We ran r²SCAN on Ta2Ni4AlGe5 (I4/mmm) (remark: doubtful: the cell and its end members may not have kept one structure) and found that its ΔE_mix vs. P4/mmm TaNi2Al3 and P4/mmm TaNi2Ge3 is -15.89 meV atom⁻¹.